Within DFT-PBEsol, a neutral Ru-on-Al antisite (8-fold site) in Ru3PtAl4 in R-3m (32-atom cell) is found to have a density of states within about 0.4 eV of the Fermi level of 0.475 states/eV per atom.
Within hybrid DFT (HSE06), the Hf(Y) defect in tetragonal Y2Pt2Bi in P4/mbm (1 out of 12) (remark: doubtful) is found to have a density of states within about 0.4 eV of the Fermi level of 0.323 states/eV per atom.
The Nb(Ta) defect (15-fold site) in orthorhombic Ta4Cr3 in Cmmm (1 out of 16) was studied in DFT-PBEsol, where its density of states within about 0.4 eV of the Fermi level equals 0.855 states/eV per atom.
The Hf(W) defect in hexagonal W2Fe3Si in P6_3/mmc (8.33% Hf substitution) was studied in DFT-PBEsol, where its density of states within about 0.4 eV of the Fermi level equals 1.081 states/eV per atom, its spin polarisation near the Fermi level equals -26.69 %, its net spin moment of the cell equals 25.3 μB and its largest spin moment on one atom equals 1.440 μB.
tetragonal Zr2PtAu3 in P4mm was studied in mBEEF, where its density of states within about 0.4 eV of the Fermi level equals 0.349 states/eV per atom.
The neutral H(i) defect in rhombohedral Ca2Pd3Bi in R-3m (24-atom supercell) was studied in hybrid DFT (HSE06), where its density of states within about 0.4 eV of the Fermi level equals 0.348 states/eV per atom.
The Zr(Hf) defect in hexagonal HfNb4C3 in P6_3/mmc (25% Zr substitution) was studied in DFT-PBEsol, where its density of states within about 0.4 eV of the Fermi level equals 0.567 states/eV per atom.
The neutral Va(Ni) defect (site 1 of 4) in orthorhombic RhNi4CuAl6 in Amm2 (24-atom supercell) was studied in rVV10, where its density of states within about 0.4 eV of the Fermi level equals 0.399 states/eV per atom.
The neutral Mg(Pd) defect in rhombohedral BaMgPdZn in R3m (32-atom supercell) was studied in hybrid DFT (HSE06), where its density of states within about 0.4 eV of the Fermi level equals 0.477 states/eV per atom.
Within DFT-PBEsol, Sn substituting for Hf in rock-salt HfC in Fm-3m (1 in 16) is found to have a density of states within about 0.4 eV of the Fermi level of 0.158 states/eV per atom.
Fe substituting for Co (next to 2 Cu and 6 Sn) in Co2AuCu3Sn6 in P312 (1 in 6) was studied in DFT (r2SCAN) (remark: doubtful), where its density of states within about 0.4 eV of the Fermi level equals 0.436 states/eV per atom, its spin polarisation near the Fermi level equals 4.00 %, its net spin moment of the cell equals 1.437 μB and its largest spin moment on one atom equals 2.299 μB.
Within TM, the F(C) defect in rhombohedral nickel carbide (1 out of 8) (remark: doubtful: the average over energy may be far from the value at the Fermi level itself, and can even change the other way) is found to have a density of states within about 0.4 eV of the Fermi level of 0.723 states/eV per atom.
Within HISS, tetragonal BaYIn2 in P4/mmm is found to have a density of states within about 0.4 eV of the Fermi level of 0.512 states/eV per atom.
monoclinic Ag2Au6Ga2Sb in Cm was studied in hybrid DFT (HSE06), where its density of states within about 0.4 eV of the Fermi level equals 0.258 states/eV per atom.
The Ag(Rh) defect (next to 4 Ni and 8 Rh) in tetragonal Rh3Ni2 in I4/mmm (1 out of 15) was studied in r2SCAN+SOC, where its density of states within about 0.4 eV of the Fermi level equals 1.572 states/eV per atom.
The Pb(Sn) defect in orthorhombic TiNbZnSn in Pmmm (1 out of 8) was studied in DFT-PBEsol, where its density of states within about 0.4 eV of the Fermi level equals 0.526 states/eV per atom.
PtNiCu2 in I4/mmm was studied in vdW-DF-C09, where its density of states within about 0.4 eV of the Fermi level equals 1.397 states/eV per atom.
Within r2SCAN+SOC, the Be(In) defect in rocksalt indium monotelluride (1 out of 16) is found to have a density of states within about 0.4 eV of the Fermi level of 0.411 states/eV per atom.
Within MS-B86bl, IrCoNi2Al4 in Pmm2 (remark: doubtful: the average over energy may be far from the value at the Fermi level itself, and can even change the other way) is found to have a density of states within about 0.4 eV of the Fermi level of 0.456 states/eV per atom.
The Hf(Zr) defect in tetragonal ScZrAl in I4mm (1 out of 9) was studied in hybrid DFT (HSE06), where its density of states within about 0.4 eV of the Fermi level equals 0.542 states/eV per atom.
Within DFT-PBEsol, the Cd(Ga) defect (next to 12 Fe) in triclinic Fe7Ga3 in P-1 (1 out of 9) is found to have a density of states within about 0.4 eV of the Fermi level of 0.739 states/eV per atom, a spin polarisation near the Fermi level of -37.96 %, a net spin moment of the cell of 46.34 μB and a largest spin moment on one atom of 2.373 μB.
Within DFT (LDA), the Ge(Ga) defect (4-fold site) in orthorhombic Ca2AgGa3Al4 in C222 (1 out of 9) is found to have a density of states within about 0.4 eV of the Fermi level of 0.280 states/eV per atom.
A neutral H interstitial in ThIrSi3 in I4mm (25-atom cell) was studied in DFT (r2SCAN), where its density of states within about 0.4 eV of the Fermi level equals 0.343 states/eV per atom.
tetragonal VFeRh14 in P4/mmm was studied in DFT-PBEsol, where its density of states within about 0.4 eV of the Fermi level equals 1.195 states/eV per atom, its spin polarisation near the Fermi level equals 3.64 % and its largest spin moment on one atom equals 2.811 μB.